Formula; Case; Theory; Remark; Result
α-cristobalite SiO2(101) with 4.9 Si-H per nm²; etch step (*O)3SiH + HF(g) + NH3(g) → (*O)3SiF + H2(g) + NH3(g) (HF replacing H, with NH3 as the proton's relay), 1.63 nm² slab model; HSE06-D3(BJ)//r2SCAN+rVV10 with a CCSD(T) cluster correction; "r2SCAN+rVV10 missed its lab check on barriers; a higher saddle may lie on the way; the saddle covers only a later part of the step"; "intrinsic activation barrier (referenced to the adsorbed reactants) 0.84 eV; energy of the transition state with respect to the infinitely separated reactants 0.05 eV"
Si(100)-(2×1), with one OH and one H on each dimer, and every OH on the same side of the row; reaction O-H* + InMe3 → O-InMe2* + CH4 (first ligand exchange), 1.18 nm² cell; r2SCAN+rVV10; this method missed its lab check on barriers; "transition-state energy above the adsorbed reactants 0.64 eV; barrier height measured from the separated reactants -0.29 eV; reverse barrier from the adsorbed products 1.68 eV; overall barrier height including desorption, max(Ej − Ei) over all states i and later states j 0.64 eV"
F-terminated Si0.5Ge0.5(100)-(2×1) surface with one F per dimer atom; "etch step F2(g) → F (on a further Ge) + F (on a further Si), with the surface's Ge-Si parted (the first reaction of F2 near the Si-Ge back bond of (*Ge)SiF3; once the site has reacted with 2 F2), at a site where one Ge atom starts bonded to Si at 2.36, Ge at 2.43, Ge at 2.44, Ge at 2.45 Å, 1.22 nm² cell"; RPBE//r2SCAN+rVV10; "r2SCAN+rVV10 missed its lab check on barriers; another bond may react more easily; one random arrangement of the alloy; the saddle may be that of another motion"; "ΔE‡ relative to the adsorbed state 0.19 eV; ETS − E_separated reactants 0.31 eV; Eb,rev 6.68 eV; overall activation barrier (maximum energy increase from any state to a subsequent one) 0.31 eV"